Computed values

Task: estimate the r2SCAN shifted to the HSE06 gap result for BaSi$_4$Sr in Pnma.
Answer: refractive index in the long-wavelength limit 3.46, ε$_{inf}$ 12.0, n(589 nm) 4.39, long-wavelength refractive-index anisotropy 0.050, birefringence at 589 nm 0.655 and E$_{onset}$ (direct absorption, α = 1/μm) 1.39 eV